At the HSE06 ΔSCF on r2SCAN+rVV10 geometries level, a surface Hf atom (bonded to 3 O and 3 F, and to Cl of the adsorbate; 2.2 Å below the adsorbate-free surface's top heavy atom) beside intact adsorbed SiMe3Cl on surface-fluorinated (-111)-oriented monoclinic HfO2 (fluorine areal density 18.3 nm⁻²) (at a coverage of 0.76/nm²) (remark: its lab check passed, but had no case like this; the surface is metastable, as it has a lower form; a bond of the surface opens; less sure for a transition metal in a compound) shows a Hf 4f7/2 binding energy shift relative to the substrate peak of 0.89 eV.
At the r2SCAN ΔSCF on r2SCAN+rVV10 geometries level, a Hf atom (bonded to 3 N and 5 C, and to O of the surface) of intact adsorbed HfCp(NMe2)3 on dried a-SiO2 slab with a free OH coverage of 1.4 nm⁻² and strained Si exposed at the surface (at a coverage of 0.69/nm²) (remark: not checked against measurements; one small patch, and a learned potential made the glass; the surface is metastable, as it has a lower form; partly dissociated, with a bond stretched by over 18%; less sure for a transition metal in a compound) shows a binding-energy shift of the Hf 4f7/2 photoemission line relative to the Hf site bonded to 3 N and 5 C in the gas-phase HfCp(NMe2)3 precursor of 1.97 eV, an initial-state part of the Hf 4f7/2 shift (relative to Hf bonded to 3 N and 5 C in gaseous HfCp(NMe2)3) of 2.63 eV and a final-state (screening) part of the Hf 4f7/2 shift (relative to Hf bonded to 3 N and 5 C in gaseous HfCp(NMe2)3) of -0.66 eV.